With DD-PBE0 on HSE06 geometries, we obtain for a gallium dopant on an aluminum site adjacent to a hafnium dopant on an aluminum site (GaAl–HfAl) in wurtzite aluminum nitride (charge 0, spin 1/2, about C1 symmetry, nucleus: Al with 4 N at 1.87 to 1.89 Å, 3.27 Å from the atom with the most spin) an aluminum-27 nuclear quadrupole coupling eQV_zz/h of 1.34 MHz and a spin density integrated over the atom's Voronoi cell of 0.009 electrons. With PBEsol on HSE06 geometries, we obtain for a nickel dopant on an aluminum site (NiAl) in α-alumina [R-3c] (charge -1, spin 1, about C3 symmetry, nucleus: Al with 6 O at 1.82 to 1.98 Å, 3.52 Å from the atom with the most spin, mean of 3 alike) an aluminum-27 nuclear quadrupole coupling eQV_zz/h of -3.34 MHz and a spin density integrated over the atom's Voronoi cell of 0.002 electrons.